DFT results

clean AlSb (110) facet, reaction PH3(g) → PH2* + H* (dissociative adsorption; PH2 goes to the Al atom and H to the Sb atom) at two bonded surface atoms (bare Al and bare Sb), lateral cell area of 1.61 nm² | transition-state theory on ωB97M-V//r2SCAN+rVV10 (remark: r2SCAN+rVV10 missed its lab check on barriers) | log₁₀ of the rate of crossing the barrier from the gas, per free site, in s⁻¹, at p = 1 Torr and T = 400 °C -2.6 | log₁₀ of the rate of crossing the barrier from the gas, per free site, in s⁻¹, at p = 1 Torr and T = 550 °C -1.5 | log₁₀ of the rate of crossing the barrier from the gas, per free site, in s⁻¹, at p = 1 Torr and T = 700 °C -0.8 | log10[k(400 °C)/s⁻¹], starting from the adsorbed state 1.1 | log10[k(550 °C)/s⁻¹], starting from the adsorbed state 3.2 | log10[k(700 °C)/s⁻¹], starting from the adsorbed state 4.7
bare anatase TiO2(001), etch step NF3(g) → 2 F (each on 1 Ti) + NF (on 1 O), with the surface's Ti-O and Ti-O parted (NF3 breaking its N-F bond), 1.28 nm² cell | transition-state theory on HSE06-D3(BJ)//r2SCAN+rVV10 (remark: not checked against measurements; the surface is metastable, as it has a lower form) | log10 of the rate per vacant site in s⁻¹ for barrier crossing from the gas phase, 1 Torr and 25 °C -4.3 | log10 of the rate per vacant site in s⁻¹ for barrier crossing from the gas phase, 1 Torr and 250 °C -2.0 | log10 of the rate per vacant site in s⁻¹ for barrier crossing from the gas phase, 1 Torr and 600 °C -0.5 | log10 of the kinetic constant in s⁻¹ for the adsorbed molecule passing over the barrier at 25 °C 2.7 | log10 of the kinetic constant in s⁻¹ for the adsorbed molecule passing over the barrier at 250 °C 6.6 | log10 of the kinetic constant in s⁻¹ for the adsorbed molecule passing over the barrier at 600 °C 8.8
non-crystalline In–Ga–Zn oxide with [In]:[Ga]:[Zn] = 2:1:2, O atom (bonded to 2 In and 1 Ga; 3.09 Å from the defect) at an O vacancy (charge +2; the missing O was bonded to 2 In and 1 Ga; nearest metals Ga at 2.0 Å, In at 2.4 Å, In at 2.4 Å, Zn at 3.1 Å and Ga at 3.3 Å) | r2SCAN meta-GGA (remark: such values missed their lab check; a learned potential made the glass) | nuclear quadrupole coupling constant C_Q of ¹⁷O 5.09 MHz | asymmetry parameter of the nuclear quadrupole interaction 0.47
non-crystalline In–Ga–Zn oxide with [In]:[Ga]:[Zn] = 2:3:1, Zn atom (neighbours O at 1.96, 2.06, 2.12 and 2.22 Å; H at 1.73 Å; nearest metal In at 2.87 Å; 1.73 Å from the defect) at an O vacancy with one H 2.3 Å away (charge 0; as H on metal; the missing O was bonded to 2 In and 1 Ga; the metals nearest to the vacant site are Ga at 1.6 Å, In at 1.9 Å, In at 3.3 Å, In at 3.4 Å and Ga at 3.6 Å) | LAK on r2SCAN geometries (remark: not checked against measurements; a learned potential made the glass; the isotropic part lacks core polarization; this form is never the stable one in HSE06) | ⁶⁷Zn isotropic hyperfine parameter A_iso 8.5 MHz | ⁶⁷Zn hyperfine tensor eigenvalue closest to zero 7.6 MHz | ⁶⁷Zn HFC tensor principal value of intermediate magnitude 8.0 MHz | ⁶⁷Zn HFC tensor principal value of greatest magnitude 9.8 MHz
CuCl(s) (F-43m), etch reaction CuCl(s) + 2 SMe2(g) → CuCl(SMe2)2(g) | HSE06-D3(BJ)//r2SCAN+rVV10 (remark: only r2SCAN+rVV10 has a lab check's verdict) | overall ΔE per removed atom 0.19 eV
amorphous SiO₂ (densified), reaction Si-O + HCl → Si-Cl + H-O of one molecule with one Si-O bond, at a typical Si–O–Si linkage of 124°, breaking bond 1.63 Å, target Si bonded to 4 O, leaving O to 2 Si | PBE0-D3(BJ) on r2SCAN+rVV10 geometries (remark: the same calculation in r2SCAN+rVV10 missed its lab check on reaction energies; the glass is a bond-switching model; the attacked bond doesn't fully break) | reaction energy relative to the gas-phase molecule and the pristine glass (negative = exothermic) 1.81 eV
Si self-diffusion along the Σ3 (112)[1-10] symmetric tilt grain boundary in diamond-cubic Si, with charge 0 | DFT (PBEsol) (remark: not checked against measurements) | Arrhenius activation energy for diffusion along [1-10], including any point-defect formation term 2.37 eV
non-crystalline In–Ga–Zn oxide with [In]:[Ga]:[Zn] = 1:4:1, O atom (neighbours Ga at 1.89 Å (which has 4 O), Ga at 1.98 Å (4 O), Ga at 1.98 Å (4 O), In at 2.57 Å (5 O); 2.51 Å from the defect) at an O vacancy (charge +2; the missing O was bonded to 2 In and 1 Ga; nearest metals Ga at 2.2 Å, In at 2.5 Å, In at 2.6 Å, Ga at 3.1 Å and In at 3.4 Å) | r2SCAN with half a core hole (remark: such values missed their lab check; a learned potential made the glass) | E_onset(with defect) − E_onset(without defect) for the same atom's O K-edge absorption -0.67 eV | O K-edge NEXAFS centroid shift referenced to the same atom without the defect -0.34 eV
gas-phase reaction GaMe2(iPr) → GaMe2 + iPr | a collision-limit estimate on ωB97M(2)//PBE0-D3(BJ) (remark: not checked against measurements) | log10(k∞,max/s⁻¹) at 400 °C -2.7
zinc blende cadmium(II) telluride (F-43m, No. 216), As_Te-P_Te associate, charge state +1, Cs symmetry | r2SCAN meta-GGA | d(P–As) at the defect (64-atom host supercell, 1 k-point) 2.305 Å | total spin magnetic moment 1 μ_B
initially clean W(110) after adsorption of 14.2 Br atoms per nm², A = 0.85 nm² per surface cell | r2SCAN+rVV10 (remark: a rebuilt layer, which a real surface needn't reach; this method missed its lab check on level shifts) | WF 5.33 eV | modification-induced work function change, ΔΦ 0.40 eV
Ti2AlN (P63/mmc), interstitial Ge | optB86b-vdW on r2SCAN geometries (remark: not checked against measurements) | heat of solution of Ge from bulk germanium 1.71 eV
non-crystalline In–Ga–Zn oxide with [In]:[Ga]:[Zn] = 1:3:2, O atom (bonded to 1 In, 1 Ga and 2 Zn; 3.69 Å from the defect) at an O vacancy (charge 0; the missing O was bonded to 3 Ga; nearest metals Ga at 1.6 Å, Ga at 2.5 Å, Zn at 2.6 Å, Ga at 2.6 Å and Ga at 3.3 Å) | r2SCAN meta-GGA (remark: not checked against measurements; a learned potential made the glass; with the core hole its sign may differ) | initial-state ΔBE(O 1s) vs. the O mean in the defect-free film 0.15 eV | initial-state oxygen 1s core-electron binding energy minus that of the same atom without the defect -0.14 eV
amorphous oxide of In and Zn in the atomic ratio 1:3, O atom (neighbours Zn at 1.92 Å (which has 4 O), Zn at 1.95 Å (3 O), Zn at 1.98 Å (4 O), Zn at 2.05 Å (4 O); 2.71 Å from the defect) at an O vacancy (charge 0; the missing O was bonded to 1 In and 3 Zn; nearest metals Zn at 1.5 Å, Zn at 1.5 Å, In at 2.1 Å, Zn at 2.5 Å and Zn at 3.0 Å), convolved with a 1 eV broadening function, energies calibrated on the observed peak of ZnO | LAK with a full core hole on r2SCAN geometries (remark: not checked against measurements; a learned potential made the glass; it may ionize in a larger cell) | O K-edge σ_abs at peak 1 of 3 0.91 Mb | O K-edge XANES peak height (absolute cross section, 2nd of 3 peaks) 0.92 Mb | σ_abs at the 3rd of 3 O K-edge peaks 0.38 Mb
SiO₂/GaN stack with interfaces on the polar GaN faces, O atom (bonded to 1 Si at 1.60 Å and 1 Ga at 1.82 Å with an angle of 126°; 2.5 Å from the defect's centre; 0.9 Å into the amorphous SiO2 from the interface at the Ga face (0001) of GaN) at a Ga dangling bond (backed by three N) with added OH (charge 0; 0.4 Å into the amorphous SiO2 from the interface at the Ga face (0001) of GaN) in a stack | PBEsol ΔSCF on HSE06 geometries (remark: atoms' shifts narrowly missed their lab check; one small model of the interface) | O 1s core-level shift relative to the same atom in the defect-free structure -0.54 eV | O 1s initial-state shift referenced to the same atom without the defect -0.86 eV | final-state contribution to the O 1s core-level shift relative to the same atom without the defect 0.32 eV
polar orthorhombic (Pca21) HfO₂ with Ba on 6.25% of the cation sites and compensating vacancies on 3.12% of the O sites, Hf₃₀Ba₂O₆₂ SQS supercell, one configuration, matched to the polar phase's (111) plane at +2% biaxial strain, own lowest-energy orientation | DFT-LDA (remark: not checked against measurements) | energy relative to the polar orthorhombic Pca2_1 film 0.0 meV per formula unit
the reaction HCOOH* → COOH* + H* on Rh(111) precovered with 1.3 (Cp) per nm², 1.57 nm² cell | harmonic transition-state theory on r2SCAN+rVV10//rev-vdW-DF2 (remark: the same calculation in rev-vdW-DF2 missed its lab check on clean surfaces' barriers; the slab's lower magnetic state isn't used) | 200 °C forward rate constant, log10(k/s⁻¹) 10.3 | 300 °C forward rate constant, log10(k/s⁻¹) 10.7 | 400 °C forward rate constant, log10(k/s⁻¹) 11.0 | log10 of the reverse reaction rate per site in s⁻¹ at unit coverages and 300 °C 2.9
a single S adatom on Al(111) | transition-state theory on RPBE with r2SCAN+rVV10's prefactor (remark: the same calculation in r2SCAN+rVV10 missed its lab check on barriers) | Γ_hop per path in the easiest direction at 25 °C 85000 s⁻¹ | Γ_hop per path in the easiest direction at 100 °C 3.1e+06 s⁻¹ | Γ_hop per path in the easiest direction at 250 °C 1.9e+08 s⁻¹ | Γ_hop per path in the easiest direction at 400 °C 1.8e+09 s⁻¹
germanium-I, Al_Ge-Bi_Ge associate, at the measured lattice, charge 0, atom: Ge with 1 Al at 2.42 Å and 3 Ge at 2.44 Å, 2.4 Å from the defect | HSE06 ΔSCF on r2SCAN geometries (remark: such values missed their lab check; one k-point can split like atoms by about 0.3 eV) | Ge 2p core-level shift relative to the perfect crystal -0.37 eV
amorphous Ga₂O₃, O atom (bonded to 3 Ga; 3.56 Å from the defect) at interstitial H (charge +1; as a hydroxyl; nearest metals Ga at 2.5 Å, Ga at 2.5 Å, Ga at 2.6 Å, Ga at 2.8 Å and Ga at 2.8 Å) | HSE06 on r2SCAN geometries (remark: such values missed their lab check; a learned potential made the glass) | nuclear quadrupole coupling constant C_Q of ¹⁷O 5.57 MHz
Pt2Si (I4/mmm), in shear on (011) along [11-1], other stresses relaxed | RPBE | shear stress (true) at 1.4% applied shear strain 0.85 GPa | shear stress (true) at 2.4% applied shear strain 1.53 GPa | shear stress (true) at 3% applied shear strain 1.88 GPa | shear stress (true) at 3.5% applied shear strain 2.23 GPa | shear stress (true) at 4.4% applied shear strain 2.76 GPa | shear stress (true) at 5.2% applied shear strain 3.08 GPa
vacuum-separated Hf₀.₅Zr₀.₅O₂ (100) slab containing 6 cation planes and constructed from the non-centrosymmetric orthorhombic structure (space group Pca2_1), c as the polar axis, Hf layers alternating with Zr layers, each surface carrying 2 adsorbed H₂O per 26 Å² | r2SCAN+rVV10 (remark: not checked against measurements; the bare film is only metastable; sensitive to the arrangement of H) | ionisation potential shift relative to the clean slab (measured from the bulk valence band maximum, averaged over the two faces) -1.63 eV
non-crystalline In–Ga–Zn oxide with [In]:[Ga]:[Zn] = 3:2:1, In atom (with a share of the trapped electrons; neighbours O at 2.14, 2.19, 2.20 and 2.29 Å; nearest metal Ga at 2.58 Å; 1.57 Å from the defect) at an O vacancy (charge 0; the missing O was bonded to 1 In, 2 Ga and 1 Zn; nearest metals In at 1.6 Å, Ga at 1.6 Å, Ga at 2.7 Å, Zn at 3.1 Å and Ga at 3.2 Å) | LAK on r2SCAN geometries (remark: such values missed their lab check, which had only other elements; a learned potential made the glass; the structure isn't a minimum in HSE06) | QCC C_Q for In-115 -164 MHz | asymmetry parameter of the nuclear quadrupole interaction 0.57
a-La₂Hf₂O₇, reaction Hf-O + NH3 → Hf-NH2 + H-O of one molecule with one Hf-O bond, at one 1.99 Å bond picked for a low product, with the attacked Hf bonded to 5 O, and the leaving O to 2 Hf and 2 La at angles of 95°, 124° and 127° to the bond | rev-vdW-DF2 on r2SCAN+rVV10 geometries (remark: the same calculation in r2SCAN+rVV10 missed its lab check on reaction energies; a learned potential made the glass; other bonds change too; the search is unsure in glasses with a metal; the attacked bond doesn't fully break) | reaction energy relative to the gas-phase molecule and the pristine glass (negative = exothermic) 0.23 eV